PBEsol gives orthorhombic platinum silicide (#62) (MnP-type structure, axes b < a < c, in shear on (101) along [010], other stresses relaxed) (remark: the same calculation in r2SCAN missed its lab check; in r2SCAN the structure is unstable, or nearly so, even before it's strained; earlier instabilities weren't tested) an ideal shear strength (ISS) taken as the first peak in true stress of 7.91 GPa.
RPBE predicts that hexagonal cobalt (#194) (under a constant hydrostatic tension of 2 GPa, in shear on (0001) along [1-100], other stresses relaxed, stress and strain counted from the hydrostatic state) (remark: not checked against measurements) has an ideal shear strength (ISS) taken as the first peak in true stress of 5.17 GPa and an engineering shear strain γ_m corresponding to the stress maximum of 8.8 %.
PBEsol gives hexagonal ruthenium metal (#194) (in shear on (11-20) along [0001], other stresses relaxed) (remark: the same calculation in r2SCAN missed its lab check; in r2SCAN an instability sets in before the peak) an ideal shear strength (ISS) taken as the first peak in true stress of 22.5 GPa.